Computed values

| compound | space group | system | theory | remark | vacuum work function [eV] | expt. |
|---|---|---|---|---|---|---|
| (001) arsenopyrite-type rhodium diantimonide surface | - | 6.0-Å-thick slab | PBEsol | - | 4.29 | - |
| (110) tetragonal HfPd₅In₄ surface | P4/mmm | 4.7-Å-thick slab | HSE06 | - | 4.32 | - |
| (100) tetragonal Ir₂Pt surface | I4/mmm | 9.6-Å-thick slab | optB86b-vdW | - | 5.24 | - |
| SrInN | - | (100)-cut slab, approximately 10 Å thick, indexed in the ordered unit cell, with Tl on the outermost In sites | r2SCAN | - | 3.17 | - |
| (001) tetragonal Ta₄NbGe₃ surface | I4/mcm | 11.4-Å-thick slab | r2SCAN | - | 4.21 | - |
| (100) tetragonal Hf₂Ge surface | I4/mcm | 13.1-Å-thick slab | HSE06 | - | 2.88 | - |
| (101) tetragonal TaV₂Fe₃ surface | P4/mmm | 10.7-Å-thick slab | HSE06 | - | 3.67 | - |
| (100) tetragonal LaCoNiP₂ surface | I4̄m2 | 5.7-Å-thick slab | r2SCAN | - | 3.34 | - |
| (100) tetragonal Sc₄Ru₃Co surface | I4/mmm | 11.1-Å-thick slab | r2SCAN | - | 4.02 | - |
| (110) tetragonal ScZrZn₂ surface | P4/mmm | 6.9-Å-thick slab | r2SCAN+SOC | - | 3.88 | - |
| (100) tetragonal Y₃Pd₂ surface | P4/mbm | 15.4-Å-thick slab | r2SCAN+D3(BJ) | - | 3.36 | - |
| monoclinic TaPtS₂Se₂ | Cm | atomically thin sheet, 4-layer | r2SCAN+D3(BJ) | doubtful | 4.81 | - |
| TaMoFe₄ | - | (101̄0)-cut slab, thickness ≈ 8 Å, Co substituted for the outermost Fe | r2SCAN | doubtful | 4.39 | - |
| (100) tetragonal PuMn₂Si₂ surface | I4/mmm | 3.8-Å-thick slab | LDA | - | 3.95 | - |
| (101) tetragonal W₃MoCr₂ surface | P4/mmm | 5.8-Å-thick slab | r2SCAN | - | 4.22 | - |
| (110) cubic NbW₃ surface | Fm3̄m | 4.5-Å-thick slab | MS-PBEl | - | 4.34 | - |
| (110) tetragonal Y₃Co₂Zn surface | P4/mmm | 7.1-Å-thick slab | PBEsol | - | 3.45 | - |
| (100) tetragonal W₂CoPt surface | I4/mmm | 5.6-Å-thick slab | BLYP | - | 4.25 | - |
| (010) monoclinic SrY₂Ni₄Ga₂ surface | C2/m | 4.1-Å-thick slab | HSE06 | - | 2.69 | - |
| (100) tetragonal TaCo₃ surface | I4/mmm | 7.2-Å-thick slab | r2SCAN | - | 4.34 | - |
| La2AuCu | Pmn21 | (110) surface, 7.9 Å film | r2SCAN | - | 2.90 | - |
| (001) tetragonal TiVGe surface | P4/nmm | 21.0-Å-thick slab | r2SCAN+D3(BJ) | - | 3.30 | - |
| Pd₃In₂Sb | - | (110)-cut slab, with a thickness of about 12 Å, orientation given in the ordered crystal's own axes | optB88-vdW | - | 4.54 | - |
| (100) tetragonal LaRhPdSi₂ surface | I4̄m2 | 6.2-Å-thick slab | PBEsol | - | 3.87 | - |
| (100) tetragonal LaRh₂P₂ surface | I4/mmm | 6.2-Å-thick slab | r2SCAN | - | 4.07 | - |
| (0001) hexagonal manganese metal surface | P6₃/mmc | 9.9-Å-thick slab | r2SCAN | - | 5.21 | Mn (I-43m): work function = 3.9 eV (polycrystal, preferred literature value) |
| (110) tetragonal ZnAl surface | P4/mmm | 7.9-Å-thick slab | PBEsol | - | 4.53 | - |
| (010) orthorhombic Hf₂Co₂Zn surface | Immm | 10.3-Å-thick slab | HSE12 | - | 3.79 | - |
| Ca₃MnGa₃Ge₂ | - | (101̄0)-cut slab, approximately 12 Å thick, indexed in the ordered unit cell, with Sr on the outermost Ca sites | PBEsol | - | 2.53 | - |
| Nb₅Ni | - | (010)-cut slab, parent-cubic {110} orientation, thickness of about 13 Å, with replacement of the outermost niobium by vanadium | r2SCAN | - | 4.42 | - |
| La2Zn6Ge3 | P-62m | (10-10) surface, 13.2 Å film | LDA | - | 3.37 | - |
| (101̄0) hexagonal Hf₂Co₃Al surface | P6₃/mmc | 4.3-Å-thick slab | r2SCAN | doubtful: the cells may be in different spin or electronic states, so their differences needn't come from the stated change | 3.74 | - |